At the GGA-PBE level, a sheet of ordered W₀.₅Mo₀.₅Se₂ (under an in-plane biaxial strain of -2%) shows a computed minimum direct energy gap of 1.504 eV.

At the r²SCAN level, chromium(II) fluoride in P2₁/c, #14 (under uniaxial strain of +2.25% in the [100] direction) (remark: doubtful) shows a hole eff. mass (directional harmonic avg.) of 5.195 m_0.

At the GGA-PBEsol level, CoPdGeSi in P4mm, #99 shows a mass density of 8.354 g/cm³, a mean distance to the closest neighbouring atom of 2.380 Å, an a-axis lattice constant of 3.242 Å, a lattice constant c of 5.033 Å and an average distance from the Pd site to its 12 nearest neighbors of 2.741 Å.

At the r²SCAN level, TaW₃S₈ in Pmm2, #25 (remark: doubtful: it includes the strain energy of another functional's geometry) shows a formation energy from the elements of -1.0 eV per atom.